r2SCAN+rVV10 shifted to the HSE06 gap predicts that IrInBr6 (C2, #5) has a refractive index at 589 nm approximately along c* of 2.18, a refractive index at 589 nm in a direction 4° from the a axis of 2.30 and a n (E ∥ b, λ = 589 nm) of 2.30.

r2SCAN shifted to the HSE06 gap predicts that CdCu2GeTeS3 (Cm, #8) has a n (E ∥ b, λ = 589 nm) of 3.10, a real part of the refractive index for E ∥ a at 589 nm of 3.24 and a RI (λ = 589 nm, ⊥ ab plane) of 3.42.

r2SCAN shifted to the HSE06 gap predicts that CsYO2 (P63/mmc) has an ordinary index n_o at 589 nm (E ⊥ c) of 1.96 and a refractive index for 589 nm light polarised parallel to the c-axis of 1.92.

r2SCAN shifted to the HSE06 gap gives HfCrNaS4 (P2/m, #10) a refractive index at 589 nm approximately along c* of 2.46, a refractive index at 589 nm in a direction 4° from the a axis of 3.01 and a n (E ∥ b, λ = 589 nm) of 3.20.

r2SCAN+U shifted to the HSE06 gap gives MnK3F6 (P2_1/c, #14) a RI at 589 nm (50° from the c axis) of 1.41, a n (E ∥ b, λ = 589 nm) of 1.45 and a refractive index at 589 nm in a direction 18° from the a axis of 1.46.

r2SCAN shifted to the HSE06 gap predicts that WBa3N4 (Pbca, #61) has a real part of the refractive index for E ∥ a at 589 nm of 2.37, a n (E ∥ b, λ = 589 nm) of 2.41 and a refractive index for 589 nm light polarised parallel to the c-axis of 2.44.

r2SCAN shifted to the HSE06 gap predicts that Zr2NpBa3O9 (P-3m1, #164) has an ordinary index n_o at 589 nm (E ⊥ c) of 2.06 and a refractive index for 589 nm light polarised parallel to the c-axis of 2.07.

r2SCAN shifted to the HSE06 gap gives Cs3ScAs2O8 (P-3m1, #164) an ordinary index n_o at 589 nm (E ⊥ c) of 1.77 and a refractive index for 589 nm light polarised parallel to the c-axis of 1.74.

r2SCAN shifted to the HSE06 gap gives BiPbO2At (I4mm, #107) an ordinary index n_o at 589 nm (E ⊥ c) of 3.04 and a refractive index for 589 nm light polarised parallel to the c-axis of 2.74.

r2SCAN+U+rVV10 shifted to the HSE06 gap predicts that ordered CrBr0.5Cl1.5 (Pm, #6) has a refractive index at 589 nm in a direction 20° from the a axis of 1.81, a RI at 589 nm (11° from the c axis) of 1.90 and a n (E ∥ b, λ = 589 nm) of 1.96.

r2SCAN shifted to the HSE06 gap predicts that GePoO4 (I4_1/amd, #141) has an ordinary index n_o at 589 nm (E ⊥ c) of 2.24 and a refractive index for 589 nm light polarised parallel to the c-axis of 2.30.

r2SCAN shifted to the HSE06 gap predicts that NpLi7Se6 (R3, #146) has an ordinary index n_o at 589 nm (E ⊥ c) of 2.68 and a refractive index for 589 nm light polarised parallel to the c-axis of 2.40.

r2SCAN+U shifted to the HSE06 gap gives Li4MnSi2O7 (Cc) a RI at 589 nm (34° from the c axis) of 1.64, a n (E ∥ b, λ = 589 nm) of 1.65 and a refractive index at 589 nm in a direction 39° from the a axis of 1.65.

r2SCAN+U shifted to the HSE06 gap gives NaYbMnO3 (Cmcm) a real part of the refractive index for E ∥ a at 589 nm of 1.95, a n (E ∥ b, λ = 589 nm) of 1.82 and a refractive index for 589 nm light polarised parallel to the c-axis of 1.94.

r2SCAN+rVV10 shifted to the HSE06 gap predicts that TlNb2PS10 (Pc) has a refractive index at 589 nm nearly normal to the bc plane of 2.70, a n (E ∥ b, λ = 589 nm) of 2.74 and a RI at 589 nm (3° from the c axis) of 2.99.

r2SCAN shifted to the HSE06 gap predicts that MoBa2O5 (P1, #1) has a RI at 589 nm (vibration direction 44° from b) of 1.91, a refractive index at 589 nm in a direction 44° from the a axis of 1.92 and a refractive index for 589 nm light polarised parallel to the c-axis of 1.98.

r2SCAN+U shifted to the HSE06 gap predicts that CoCuLaBaO5 (P4mm, #99) has an ordinary index n_o at 589 nm (E ⊥ c) of 2.69 and a refractive index for 589 nm light polarised parallel to the c-axis of 2.42.

r2SCAN shifted to the HSE06 gap predicts that BaPd(PO4)2 (R-3) has an ordinary index n_o at 589 nm (E ⊥ c) of 2.18 and a refractive index for 589 nm light polarised parallel to the c-axis of 2.21.

r2SCAN+U shifted to the HSE06 gap predicts that SnW3P6O24 (P1, #1) has a RI at 589 nm (19° from the c axis) of 1.68, a RI at 589 nm (vibration direction 50° from b) of 1.75 and a refractive index at 589 nm in a direction 18° from the a axis of 1.81.

r2SCAN shifted to the HSE06 gap predicts that Y2SrS4 (Pnma, #62) has a real part of the refractive index for E ∥ a at 589 nm of 2.40, a n (E ∥ b, λ = 589 nm) of 2.46 and a refractive index for 589 nm light polarised parallel to the c-axis of 2.45.

r2SCAN+rVV10 shifted to the HSE06 gap gives C16H13ClFN3O2S (P-1, #2) a refractive index at 589 nm in a direction 5° from the a axis of 1.60, a RI at 589 nm (vibration direction 37° from b) of 1.92 and a RI at 589 nm (44° from the c axis) of 2.55.

r2SCAN shifted to the HSE06 gap gives Cu2BiLiO4 (P4/nmm, #129) an ordinary index n_o at 589 nm (E ⊥ c) of 2.51 and a refractive index for 589 nm light polarised parallel to the c-axis of 2.21.

r2SCAN+rVV10 shifted to the HSE06 gap predicts that Na2PbBr4 (Cmmm) has a real part of the refractive index for E ∥ a at 589 nm of 2.00, a n (E ∥ b, λ = 589 nm) of 2.00 and a refractive index for 589 nm light polarised parallel to the c-axis of 2.02.

r2SCAN+rVV10 shifted to the HSE06 gap gives C16H14F2O3S (P1, #1) a RI at 589 nm (vibration direction 33° from b) of 1.72, a RI at 589 nm (51° from the c axis) of 1.80 and a RI at 589 nm (41° from the c axis) of 1.84.